Simulation summary

Calculations on Pt6MnY in P4/mmm, #123 with r2SCAN yield a lattice constant a of 4.011 Å and a lattice constant c of 8.012 Å.
With PBEsol, we obtain for a (0001) thin film of LaMg3 (roughly 8 angstroms thick) a lattice constant a of 6.853 Å, a mean distance to the nearest neighbour of 3.226 Å and a height between the outermost atoms of 5.514 Å.
With r²SCAN+rVV10, we obtain for MoTaS3Te in Imm2, #44 a lattice constant a of 3.219 Å, a lattice constant b of 27.02 Å and a lattice constant c of 5.733 Å.
With HSE06, we obtain for Hg substituting for Cu in 2H-YCuO2 in P63/mmc (1 in 8) a lattice constant a of 3.524 Å, a lattice constant c of 11.62 Å, a mean distance from the doped site to its 2 nearest neighbours of 2.190 Å and a change in volume per atom of 1.917 %.